First-principles data

Task: estimate the G0W0@r2SCAN result for fluorite CaF2.
Answer: calculated lowest direct G₀W₀ quasiparticle gap including SOC 11.92 eV and calculated direct QP gap minus fundamental QP gap (G_0W_0, SOC included) 0.29 eV

Q: What does G0W0@r2SCAN (with r2SCAN's spin-orbit coupling added) give for CaSn2O5 (Cmcm)?
A: The calculated lowest direct G₀W₀ quasiparticle gap including SOC is 3.90 eV and the calculated direct QP gap minus fundamental QP gap (G_0W_0, SOC included) is 0.06 eV.

Task: estimate the G0W0@r2SCAN (with r2SCAN's spin-orbit coupling added) result for bismuth molybdenum oxide (Bi6MoO12) (R-3, #148).
Answer: calculated lowest direct G₀W₀ quasiparticle gap including SOC 2.93 eV and calculated direct QP gap minus fundamental QP gap (G_0W_0, SOC included) 0.36 eV

Q: What does G0W0@r2SCAN (with r2SCAN's spin-orbit coupling added) give for magnesium zinc selenide (MgZnSe2) (P-4m2, #115)?
A: The calculated lowest direct G₀W₀ quasiparticle gap including SOC is 3.39 eV and the calculated direct QP gap minus fundamental QP gap (G_0W_0, SOC included) is 0.00 eV.

Q: What does G0W0@r2SCAN (with r2SCAN's spin-orbit coupling added) give for cesium telluride (Cs2Te2) (Pbam, #55)?
A: The calculated lowest direct G₀W₀ quasiparticle gap including SOC is 2.58 eV and the calculated direct QP gap minus fundamental QP gap (G_0W_0, SOC included) is 0.09 eV.

Q: What does G0W0@r2SCAN (with r2SCAN's spin-orbit coupling added) give for PbBrF (P4/nmm, #129)?
A: The calculated lowest direct G₀W₀ quasiparticle gap including SOC is 4.05 eV and the calculated direct QP gap minus fundamental QP gap (G_0W_0, SOC included) is 0.00 eV.

Q: What does G0W0@r2SCAN (with r2SCAN's spin-orbit coupling added) give for SrCa2(PO4)2 (R-3, #148)?
A: The calculated lowest direct G₀W₀ quasiparticle gap including SOC is 9.22 eV and the calculated direct QP gap minus fundamental QP gap (G_0W_0, SOC included) is 0.35 eV.

Q: What does G0W0@r2SCAN (with r2SCAN's spin-orbit coupling added) give for orthorhombic Sr2Si?
A: The calculated lowest direct G₀W₀ quasiparticle gap including SOC is 0.94 eV and the calculated direct QP gap minus fundamental QP gap (G_0W_0, SOC included) is 0.00 eV.

Task: estimate the G0W0@r2SCAN result for TiPN3 (C2/c, #15).
Answer: calculated lowest direct G₀W₀ quasiparticle gap including SOC 1.98 eV and calculated direct QP gap minus fundamental QP gap (G_0W_0, SOC included) 0.34 eV

Q: What does G0W0@r2SCAN (with r2SCAN's spin-orbit coupling added) give for Cd4Te2SeS (I-4, #82)?
A: The calculated lowest direct G₀W₀ quasiparticle gap including SOC is 1.59 eV and the calculated direct QP gap minus fundamental QP gap (G_0W_0, SOC included) is 0.00 eV.

Task: estimate the G0W0@r2SCAN (with r2SCAN's spin-orbit coupling added) result for LaHS (P6_3/mmc, #194).
Answer: calculated lowest direct G₀W₀ quasiparticle gap including SOC 3.74 eV and calculated direct QP gap minus fundamental QP gap (G_0W_0, SOC included) 0.00 eV

Task: estimate the G0W0@r2SCAN (with r2SCAN's spin-orbit coupling added) result for scandium indium oxide (Sc3In5O12) (Ia-3d, #230).
Answer: calculated lowest direct G₀W₀ quasiparticle gap including SOC 3.58 eV and calculated direct QP gap minus fundamental QP gap (G_0W_0, SOC included) 0.00 eV

Task: estimate the G0W0@r2SCAN (with r2SCAN's spin-orbit coupling added) result for CdAsP (C2).
Answer: calculated lowest direct G₀W₀ quasiparticle gap including SOC 1.83 eV and calculated direct QP gap minus fundamental QP gap (G_0W_0, SOC included) 0.58 eV

Task: estimate the G0W0@r2SCAN (with r2SCAN's spin-orbit coupling added) result for MgGa2SnAs4 (I-42m).
Answer: calculated lowest direct G₀W₀ quasiparticle gap including SOC 1.20 eV and calculated direct QP gap minus fundamental QP gap (G_0W_0, SOC included) 0.00 eV

Q: What does G0W0@r2SCAN (with r2SCAN's spin-orbit coupling added) give for Ag2CdSiTe2Se2 (C2)?
A: The calculated lowest direct G₀W₀ quasiparticle gap including SOC is 1.31 eV and the calculated direct QP gap minus fundamental QP gap (G_0W_0, SOC included) is 0.00 eV.

Task: estimate the G0W0@r2SCAN (with r2SCAN's spin-orbit coupling added) result for actinium gallium oxide (AcGaO3) (Pm-3m, #221).
Answer: calculated lowest direct G₀W₀ quasiparticle gap including SOC 5.57 eV and calculated direct QP gap minus fundamental QP gap (G_0W_0, SOC included) 0.00 eV

Task: estimate the G0W0@r2SCAN (with r2SCAN's spin-orbit coupling added) result for Ge4TeSe3 (R3m).
Answer: calculated lowest direct G₀W₀ quasiparticle gap including SOC 0.36 eV and calculated direct QP gap minus fundamental QP gap (G_0W_0, SOC included) 0.06 eV

Task: estimate the G0W0@r2SCAN (with r2SCAN's spin-orbit coupling added) result for calcium bismuth hydride (Ca2BiH) (P4/nmm, #129).
Answer: calculated lowest direct G₀W₀ quasiparticle gap including SOC 1.96 eV and calculated direct QP gap minus fundamental QP gap (G_0W_0, SOC included) 0.97 eV

Task: estimate the G0W0@r2SCAN (with r2SCAN's spin-orbit coupling added) result for Rb2Te5 (C2/m).
Answer: calculated lowest direct G₀W₀ quasiparticle gap including SOC 1.28 eV and calculated direct QP gap minus fundamental QP gap (G_0W_0, SOC included) 0.29 eV

Q: What does G0W0@r2SCAN (with r2SCAN's spin-orbit coupling added) give for Ga5P3Te3 (Cm)?
A: The calculated lowest direct G₀W₀ quasiparticle gap including SOC is 1.26 eV and the calculated direct QP gap minus fundamental QP gap (G_0W_0, SOC included) is 0.00 eV.

Q: What does G0W0@r2SCAN (with r2SCAN's spin-orbit coupling added) give for CuAu-I GaAlAs2?
A: The calculated lowest direct G₀W₀ quasiparticle gap including SOC is 2.04 eV and the calculated direct QP gap minus fundamental QP gap (G_0W_0, SOC included) is 0.06 eV.

Q: What does G0W0@r2SCAN (with r2SCAN's spin-orbit coupling added) give for ZnAl2GeN4 (Pmn2_1, #31)?
A: The calculated lowest direct G₀W₀ quasiparticle gap including SOC is 4.87 eV and the calculated direct QP gap minus fundamental QP gap (G_0W_0, SOC included) is 0.00 eV.

Task: estimate the G0W0@r2SCAN (with r2SCAN's spin-orbit coupling added) result for Mg2CdSeS2 (Cmc21).
Answer: calculated lowest direct G₀W₀ quasiparticle gap including SOC 4.07 eV and calculated direct QP gap minus fundamental QP gap (G_0W_0, SOC included) 0.00 eV

Task: estimate the G0W0@r2SCAN (with r2SCAN's spin-orbit coupling added) result for In5Se5Br (Pmn2_1, #31).
Answer: calculated lowest direct G₀W₀ quasiparticle gap including SOC 1.51 eV and calculated direct QP gap minus fundamental QP gap (G_0W_0, SOC included) 0.10 eV